According to HSE06, SrZnPd4 [Cmmm] (remark: doubtful: the cell and its end members may not have kept one structure) has an energy of mixing from SrZn5 and SrPd5 in the P6/mmm structure of -284.1 meV/atom.